Calculations on the aqueous cleavage of the Si-F bond of Si(OH)3-F by OH⁻ (no further explicit waters, etchant at 1 mol/L, associative path) with ωB97M-V/C-PCM//B3LYP-D4 (remark: this method missed its lab check; the change with temperature is unreliable; with so few waters the barrier may be far off) yield a common logarithm of the transition-state theory (TST) rate per bond per second in 1 molar etchant at 80 °C of 4.9.

With ωB97M-V/C-PCM//B3LYP-D4, we obtain for aqueous Si–Ge hydrolysis (cluster: SiH(OH)2-GeH3, model for: SiGe, reagent: H2O, assisting species: NH3) (3 further explicit waters, etchant at 1 mol/L, associative path) (remark: this method missed its lab check; the change with temperature is unreliable; ωB97M-V's barriers for Ge and SiGe are far above those from measured etch rates) a common logarithm of the transition-state theory (TST) rate per bond per second in 1 molar etchant at 80 °C of 3.4.

With ωB97M-V/C-PCM//B3LYP-D4, we obtain for the aqueous cleavage of the In-O bond of In(OH)2(H2O)-OZn(OH)(H2O)2 (a cluster model of an oxide of In, Ga, Zn or Sn, such as IGZO or ITO) by oxalic acid (3 further explicit waters, etchant at 1 mol/L, a path on which the metal first binds the new group) (remark: this method missed its lab check; the metal has fewer neighbors than in many solids, so may react far more easily than its film; the metal may hold too few waters; ωB97M-V's barriers on metals are below measured ones; forms with a further bridge, which can be much lower, were left out) a common logarithm of the transition-state theory (TST) rate per bond per second in 1 molar etchant at 25 °C of 3.5.

Calculations on HF-induced Si–H bond breaking in the silicon model cluster SiH(SiH3)2–H in water (6 further explicit waters, etchant at 1 mol/L, associative path) with PBE0-D3(BJ)/SMD//B3LYP-D4 (remark: this method missed its lab check; the change with temperature is unreliable) yield a common logarithm of the transition-state theory (TST) rate per bond per second in 1 molar etchant at 80 °C of -0.4.

Calculations on Si–N bond cleavage in Si(NH2)3-NHBH2 (a cluster model of SiBN) by HF in aqueous solution (3 further explicit waters, etchant at 1 mol/L, associative path) with r2SCAN-D4/SMD//B3LYP-D4 (remark: this method missed its lab check; the change with temperature is unreliable; probably overstates the barrier, as another protonated group would leave first; ωB97M-V's Si-N barriers are far below those from measured etch rates) yield a common logarithm of the transition-state theory (TST) rate per bond per second in 1 molar etchant at 80 °C of 0.2.

Calculations on breaking of the silicon-oxygen (Si-O) bond of Si(CF3)(OH)2-OSiH3, a cluster model of a low-k film or a silane monolayer, by H3PO4 in water (3 further explicit waters, etchant at 1 mol/L, associative path) with r2SCAN-D4/SMD//B3LYP-D4 (remark: this method missed its lab check; the change with temperature is unreliable) yield a common logarithm of the transition-state theory (TST) rate per bond per second in 1 molar etchant at 80 °C of 4.1 and a common logarithm of the transition-state theory (TST) rate per bond per second in 1 molar etchant at 160 °C of 3.6.

With r2SCAN-D4/SMD//B3LYP-D4, we obtain for Hf silicate Hf-O scission by HF with H3O⁺ (aqueous, cluster model Hf(OSiH3)2(OH)-OSiH3) (3 further explicit waters, etchant at 1 mol/L, its parts already together, a path on which the metal first binds the new group) (remark: this method missed its lab check; the change with temperature is unreliable; the metal has fewer neighbors than in many solids, so may react far more easily than its film; the metal may hold too few waters; ωB97M-V's barriers on metals are below measured ones; forms with a further bridge, which can be much lower, were left out) a log10 of the Eyring rate constant per bond (s⁻¹) at 80 °C and 1 M preassociated etchant of 7.8.

Calculations on the aqueous-phase reaction of F⁻ with SiF3-SiH2OH (Si cluster model) that breaks the Si-Si bond (3 further explicit waters, etchant at 1 mol/L, associative path) with ωB97M-V/C-PCM//B3LYP-D4 (remark: this method missed its lab check; the change with temperature is unreliable) yield a common logarithm of the transition-state theory (TST) rate per bond per second in 1 molar etchant at 80 °C of 1.2.

Calculations on breaking of the Si–P bond of cluster SiF3–PH2 (model of phosphorus-doped Si) by OH⁻ ions in water (3 further explicit waters, etchant at 1 mol/L, associative path) with r2SCAN-D4/SMD//B3LYP-D4 (remark: this method missed its lab check; the change with temperature is unreliable) yield a common logarithm of the transition-state theory (TST) rate per bond per second in 1 molar etchant at 80 °C of 5.1.

With LC-ωPBE-D3(BJ)/SMD//B3LYP-D4, we obtain for hydrolytic Si–N scission by the acid H3O⁺(aq) in a SiF3-NHSi(NH2)3 cluster representing silicon nitride (3 further explicit waters, etchant at 1 mol/L, associative path) (remark: this method missed its lab check; the change with temperature is unreliable; ωB97M-V's Si-N barriers are far below those from measured etch rates) a common logarithm of the transition-state theory (TST) rate per bond per second in 1 molar etchant at 80 °C of 8.3 and a common logarithm of the transition-state theory (TST) rate per bond per second in 1 molar etchant at 160 °C of 9.0.

Calculations on the aqueous cleavage of the Si-N bond of Si(NHSiH3)2(NH2)-NHSiH3 (a cluster model of silicon nitride) by F⁻ with NH4⁺ (3 further explicit waters, etchant at 1 mol/L, its parts already together, associative path) with r2SCAN-D4/SMD//B3LYP-D4 (remark: this method missed its lab check; the change with temperature is unreliable; probably overstates the barrier, as another protonated group would leave first; ωB97M-V's Si-N barriers are far below those from measured etch rates) yield a log10 of the Eyring rate constant per bond (s⁻¹) at 80 °C and 1 M preassociated etchant of 4.2.

With ωB97M-V/C-PCM//B3LYP-D4, we obtain for the wet-etch step in which aqueous HF2⁻ breaks the Ta-O bond of the Ta2O5 cluster model TaO(OH)2-OTaO(OH)2 (4 further explicit waters, etchant at 1 mol/L, a path on which the metal first binds the new group) (remark: this method missed its lab check; the change with temperature is unreliable; the metal has fewer neighbors than in many solids, so may react far more easily than its film; the metal may hold too few waters; ωB97M-V's barriers on metals are below measured ones; forms with a further bridge, which can be much lower, were left out) a common logarithm of the transition-state theory (TST) rate per bond per second in 1 molar etchant at 80 °C of 2.3.

Calculations on the wet-etch step in which aqueous HF2⁻ breaks the Hf-O bond of the HfO2 cluster model Hf(OH)F2-OHf(OH)3 (3 further explicit waters, etchant at 1 mol/L, a path on which the metal first binds the new group) with r2SCAN-D4/SMD//B3LYP-D4 (remark: this method missed its lab check; the change with temperature is unreliable; the metal has fewer neighbors than in many solids, so may react far more easily than its film; the metal may hold too few waters; ωB97M-V's barriers on metals are below measured ones; forms with a further bridge, which can be much lower, were left out) yield a common logarithm of the transition-state theory (TST) rate per bond per second in 1 molar etchant at 80 °C of 4.3.

With PBE0-D3(BJ)/SMD//B3LYP-D4, we obtain for the aqueous cleavage of the Si-N bond of Si(OH)3-NHSiH3 (a cluster model of silicon nitride) by H3PO4 with H3O⁺ (3 further explicit waters, etchant at 1 mol/L, its parts already together, associative path) (remark: this method missed its lab check; the change with temperature is unreliable; ωB97M-V's Si-N barriers are far below those from measured etch rates) a log10 of the Eyring rate constant per bond (s⁻¹) at 80 °C and 1 M preassociated etchant of 5.6 and a log10 of the Eyring rate constant per bond (s⁻¹) at 160 °C and 1 M preassociated etchant of 4.9.

Calculations on the aqueous cleavage of the Si-C bond of SiF3-CH=CH2 (a cluster model of a low-k film, as made or after a plasma) by OH⁻ (3 further explicit waters, etchant at 1 mol/L, associative path) with LC-ωPBE-D3(BJ)/SMD//B3LYP-D4 (remark: this method missed its lab check; the change with temperature is unreliable) yield a common logarithm of the transition-state theory (TST) rate per bond per second in 1 molar etchant at 80 °C of -6.6.

Calculations on the aqueous cleavage of the Si-N bond of SiF3-NHSiH3 (a cluster model of silicon nitride) by OH⁻ (4 further explicit waters, etchant at 1 mol/L, associative path) with ωB97M-V/C-PCM//B3LYP-D4 (remark: this method missed its lab check; the change with temperature is unreliable; ωB97M-V's Si-N barriers are far below those from measured etch rates) yield a common logarithm of the transition-state theory (TST) rate per bond per second in 1 molar etchant at 80 °C of 4.2.

Calculations on Si-Si bond cleavage in SiF3-SiH2OH (a cluster model of silicon) by HF in aqueous solution (3 further explicit waters, etchant at 1 mol/L, associative path) with LC-ωPBE-D3(BJ)/SMD//B3LYP-D4 (remark: this method missed its lab check; the change with temperature is unreliable) yield a common logarithm of the transition-state theory (TST) rate per bond per second in 1 molar etchant at 80 °C of -4.3.

Calculations on the aqueous oxidation of the Si-Si bond of Si(SiH3)3-SiH3 (a cluster model of silicon) by H2O2 with HCl (3 further explicit waters, etchant at 1 mol/L, its parts already together, one-step oxidation) with ωB97M-V/C-PCM//B3LYP-D4 (remark: this method missed its lab check; the change with temperature is unreliable) yield a log10 of the Eyring rate constant per bond (s⁻¹) at 80 °C and 1 M preassociated etchant of -8.5.

With ωB97M-V/C-PCM//B3LYP-D4, we obtain for the aqueous cleavage of the V-O bond of VO(OH)2-OVO(OH)2 (a cluster model of V2O5) by HF (3 further explicit waters, etchant at 1 mol/L, a path on which the metal first binds the new group) (remark: this method missed its lab check; the change with temperature is unreliable; the metal has fewer neighbors than in many solids, so may react far more easily than its film; the metal may hold too few waters; ωB97M-V's barriers on metals are below measured ones; forms with a further bridge, which can be much lower, were left out) a common logarithm of the transition-state theory (TST) rate per bond per second in 1 molar etchant at 80 °C of 1.0.

Calculations on the aqueous cleavage of the Si-Cl bond of Si(SiH3)3-Cl (a cluster model of silicon after a halogen's etch) by HF (4 further explicit waters, etchant at 1 mol/L, associative path) with PBE0-D3(BJ)/SMD//B3LYP-D4 (remark: this method missed its lab check; the change with temperature is unreliable) yield a common logarithm of the transition-state theory (TST) rate per bond per second in 1 molar etchant at 80 °C of 4.2.

Calculations on the aqueous-phase H2O2 oxidation of the SiF3-SiH2OH cluster model of Si at its Si-Si bond (3 further explicit waters, etchant at 1 mol/L, multistep oxidation) with r2SCAN-D4/SMD//B3LYP-D4 (remark: this method missed its lab check; the change with temperature is unreliable) yield a common logarithm of the transition-state theory (TST) rate per bond per second in 1 molar etchant at 80 °C of 7.7.

Calculations on Si-Ge bond breaking by F⁻(aq) in SiGe modeled as a SiH2(GeH3)-GeH3 cluster (4 further explicit waters, etchant at 1 mol/L, associative path) with LC-ωPBE-D3(BJ)/SMD//B3LYP-D4 (remark: this method missed its lab check; the change with temperature is unreliable; ωB97M-V's barriers for Ge and SiGe are far above those from measured etch rates) yield a common logarithm of the transition-state theory (TST) rate per bond per second in 1 molar etchant at 80 °C of -2.7.

Calculations on the aqueous cleavage of the Ge-Si bond of GeH2(OH)-SiH3 (a cluster model of SiGe) by water (helped by H3PO4) (3 further explicit waters, etchant at 1 mol/L, direct path with no adduct) with PBE0-D3(BJ)/SMD//B3LYP-D4 (remark: this method missed its lab check; the change with temperature is unreliable; ωB97M-V's barriers for Ge and SiGe are far above those from measured etch rates) yield a common logarithm of the transition-state theory (TST) rate per bond per second in 1 molar etchant at 80 °C of -12.7 and a common logarithm of the transition-state theory (TST) rate per bond per second in 1 molar etchant at 160 °C of -9.7.

With LC-ωPBE-D3(BJ)/SMD//B3LYP-D4, we obtain for the aqueous cleavage of the In-O bond of In(OH)2(H2O)-OSi(OH)3 (a cluster model of a silicate of In) by H3PO4 (3 further explicit waters, etchant at 1 mol/L, a path on which the metal first binds the new group) (remark: this method missed its lab check; the change with temperature is unreliable; the metal has fewer neighbors than in many solids, so may react far more easily than its film; the metal may hold too few waters; ωB97M-V's barriers on metals are below measured ones; forms with a further bridge, which can be much lower, were left out) a common logarithm of the transition-state theory (TST) rate per bond per second in 1 molar etchant at 80 °C of 5.4 and a common logarithm of the transition-state theory (TST) rate per bond per second in 1 molar etchant at 160 °C of 7.0.